Calculated properties

| Compound | Case | Functional | Remark | Excess energy per surface area (mean of both faces, relative to the crystal) [J/m²] | Energy relative to the bulk monoclinic (P21/c) phase [meV per cation] |
|---|---|---|---|---|---|
| unsupported 8-cation-layer (111) slab cleaved from ferroelectric o-ZrO₂ (Pca21) | polar axis c, bare | PBEsol on r2SCAN+rVV10 geometries | not checked against measurements; includes the effect of the field from its faces' net charge | 1.377 | 298.2 |